DFT results

Within r²SCAN, α-hafnium oxide phosphate is found to have a shear modulus μ of 55 GPa and a Young's modulus E of 138 GPa. tetragonal MgCuAs (space group P4/nmm) was studied in r²SCAN, where its shear modulus μ equals 39 GPa and its Young's modulus E equals 101 GPa. MgAl7 (space group Fm-3m) was studied in r²SCAN, where its shear modulus μ equals 49 GPa and its Young's modulus E equals 124 GPa. Li2CuIn (space group F-43m) was studied in r²SCAN, where its shear modulus μ equals 28 GPa and its Young's modulus E equals 71 GPa. Within r²SCAN, spinel cadmium manganite is found to have a shear modulus μ of 37 GPa and a Young's modulus E of 101 GPa. Within r²SCAN+U, Ba3Fe2TeO9 (space group P63/mmc) is found to have a shear modulus μ of 75 GPa and a Young's modulus E of 189 GPa. hexagonal Hf₂TaInC₂ (space group P6₃/mmc) was studied in r²SCAN, where its shear modulus μ equals 121 GPa and its Young's modulus E equals 295 GPa. Within r²SCAN, monoclinic TeSe₅ (space group C2) is found to have a shear modulus μ of 8 GPa and a Young's modulus E of 20 GPa.